Calculated properties

Compound; System; Functional; Remark; Result
interstitial C near the SiO₂ interfaces with the +c and −c polar faces of 4H-SiC (interface model 3); interface 2, 4H-SiC C face (0001̄) against amorphous SiO₂, 0.6 Å into the SiO₂, coordinated by 1 C and 1 O at q = +2, by 1 C, 1 H, 1 O and 1 Si at q = -2; TASK; "one site in one model; one charge is only metastable; includes a wider rearrangement of the stack; the defect moves or rebonds away from this site; the same calculation in HSE06 missed its lab check"; "defect level (0/-1) above E_V of 4H-SiC 3.35 eV; defect level (0/-2) above E_V of 4H-SiC 3.14 eV"
Si-site vacancy in the interface region of Al₂O₃ on a 4H-SiC(0001) substrate; in 4H-SiC, 4.0 Å from C-face Al₂O₃/4H-SiC(0001̄) interface 2, site coordinated by 4 C; TASK; "one site in one model; a metastable level in HSE06; the defect moves or rebonds away from this site; includes a wider rearrangement of the stack; involves a charge that breaks a bond of the interface's own; a broken-symmetry spin state; the same calculation in HSE06 missed its lab check"; defect level (0/-1) above E_V of 4H-SiC 1.38 eV